First-principles data

A hafnium atom occupying a silicon lattice site in zinc-blende Ge0.5Si0.5 (F-43m) was studied in r2SCAN meta-GGA, where its distance between Hf and its nearest neighbor Ge in the +1 charge state equals 2.59 Å, its Δr(Hf) from the lattice site, q = +1 equals 1.99 Å, its distance between Hf and its nearest neighbor Ge in the 0 charge state equals 2.52 Å and its Δr(Hf) from the lattice site, q = 0 equals 0.92 Å.
Within r²SCAN on r²SCAN+rVV10 geometries, a C atom (bonded to H and 2 C; one of 3 alike) of intact adsorbed pyridine on bare, unpassivated (-111) surface of the monoclinic polymorph of HfO2 (areal coverage of 0.76 per square nanometer) is found to have a Bader atomic charge q(C) in the electronic ground state of 0.01 e, a Bader charge on core-ionised C, counting the hole's positive charge of -1.24 e, a number of electrons gained by the adsorbate on core-hole formation from Bader analysis, which overestimates the charge transfer of 0.14 and a max–min spread in initial-state C 1s chemical shifts among like atoms of 0.33 eV.